ordered Ga<sub>0.125</sub>Al<sub>0.875</sub>P<sub>0.875</sub>As<sub>0.125</sub> in Cm, H<sub>i</sub><sup>×</sup>, relative to the pure elements, supercell of 32 atoms
functional: PET-OMAD-S+D3(BJ) (machine-learned potential)
formation energy E<sub>f</sub>: 0.97 eV

AgCoCl<sub>3</sub> (silver cobalt chloride) in Cmc2<sub>1</sub>, nanosheet, number of layers: 1
functional: PET-OMat-S+D3(BJ) (machine-learned potential)
remark: not the ground state
cleavage energy E<sub>cl</sub>: 0.24 J/m^2

Ni<sub>3</sub>PdGeSi in P3m1
functional: DFT-PBEsol
remark: without LO-TO splitting
highest-frequency Γ mode without LO–TO splitting: 354 cm-1

ordered Hf<sub>0.8</sub>Zr<sub>0.2</sub>S<sub>0.2</sub>Te<sub>1.8</sub> in Cm, nanosheet, 2-layer stack
functional: r²SCAN+D3(BJ)
mean nearest-neighbour distance: 2.811 Å
separation of the outermost nuclei along the surface normal: 10.41 Å
average spacing between adjacent layers: 6.775 Å

Ba8Rh2AsP in P-1
functional: DFT-r2SCAN
remark: doubtful: it includes the strain energy of another functional's geometry
ΔH<sub>mix</sub> relative to Ba<sub>4</sub>RhP (C2/m) and Ba<sub>4</sub>RhAs (C2/m): 1.069 meV atom⁻¹

MgRbSbBr<sub>6</sub> in P312
functional: PET-OMat-S (machine-learned potential)
elastic stiffness coefficient c<sub>44</sub>: 4.39 GPa
isotropic Poisson ratio (VRH): 0.323
longitudinal sound speed in the polycrystalline material: 2.300 km/s
speed of sound (shear waves, polycrystal): 1.177 km/s
Debye temperature (elastic): 116.1 K

Pd<sub>3</sub>Bi<sub>2</sub>MnO<sub>8</sub> (palladium bismuth manganese oxide) in P-1, Sb<sub>Bi</sub>, 1/4 substitution
functional: DFT-r2SCAN
a: 5.633 Å
cell parameter along the b axis: 5.901 Å
lattice constant c: 6.524 Å
average distance from the impurity site to the 7 nearest atoms: 2.474 Å
volumetric strain based on volume per atom: 0.203 %

YCuSb<sub>2</sub> (yttrium copper antimonide) in P4/nmm, (1 0 0) slab, d<sub>slab</sub> = 8.5 Å
functional: rev-vdW-DF2
remark: doubtful: it includes the strain energy of another functional's geometry
surface energy: 0.95 J/m^2

Ag2CuZn3 in Cmmm
functional: DFT-HSE06
remark: doubtful: it includes the strain energy of another functional's geometry
heat of formation: -0.06 eV/atom

HfBa<sub>2</sub>S<sub>2</sub>Se<sub>2</sub> in I4/mmm
functional: PET-OMat-S (machine-learned potential)
heat of formation: -1.89 eV/atom

Au3Ag4 in Immm, (010) surface, 8.2 Å film
functional: DFT-HSE06
calculated energy gap: 0.00 eV

MgO in Fm-3m
functional: PBEsol+D3
calculated energy gap: 4.78 eV
expt.: band gap = 7.8 eV (rock-salt, approximate)